PBEsol run on wurtzite InN (P63mc), +1.5% shear strain between [11-20] and [0001] finished: minimum optical phonon frequency ω_min at the Γ point (imaginary modes negative) = 83.70 cm-1
rev-vdW-DF2 run on CrSe2 (P63/mmc), -2% biaxial strain in the (0001) plane finished: energy relative to the unstrained structure = 10.14 meV/atom, average in-plane stress (tensile positive) = -4.402 GPa
PBE run on tetragonal HfSn₃Se₈ (I4̄2m, tetragonal), +1.5% isotropic strain within the (001) plane finished: volume = 27.1 Å³ per atom
r2SCAN run on hexagonal CaAgAs (P6₃/mmc, hexagonal) finished: ρ = 5.522 g/cm³, mean distance to the closest neighbouring atom = 2.792 angstrom, a = 4.459 angstrom, c-axis lattice parameter = 7.783 angstrom, average of the 12 shortest interatomic distances from the Ca site = 3.227 angstrom
LDA run on tungstenite (WS₂) (P6₃/mmc, hexagonal), -2.25% [112̄0] uniaxial strain finished: minimum optical phonon frequency ω_min at the Γ point (imaginary modes negative) = 28.84 cm-1
LDA run on cubic Sr₂ZnMoO₆ (Fm3̄m, cubic), -1% [001] uniaxial strain finished: energy relative to the unstrained structure = 0.715 meV/atom, uniaxial tensile stress (negative in compression) = -1.835 GPa
HSE06@PBE run on orthorhombic SnSi₃O₈ (Fmm2, orthorhombic) finished: computed smallest valence-to-conduction band gap at the same k-point = 5.261 eV
r²SCAN+D3(BJ)-ATM run on cubic Sr₂HfSiO₆ (Fm3̄m, cubic) finished: me* = 0.73 m₀
PBEsol run on hexagonal Hf₆FeGa₂ (P6̄2m, hexagonal) finished: N(E) within ~0.2 eV of EF = 1.058 states/eV per atom
LDA run on rhombohedral Pb₅Sn₂S₅Se₂ (R3m, rhombohedral), +1.5% isotropic strain within the (101̄0) plane finished: energy relative to the unstrained structure = 3.320 meV/atom, average in-plane stress (tensile positive) = 1.362 GPa
PBEsol run on tetragonal Sr₃ZrTi₂O₉ (P4/mmm, tetragonal), +1% isotropic strain within the (110) plane finished: energy relative to the unstrained structure = 2.463 meV/atom, average in-plane stress (tensile positive) = 3.333 GPa
LDA run on PbGeO2 (Cm), at 1 GPa finished: me* = 0.49 m₀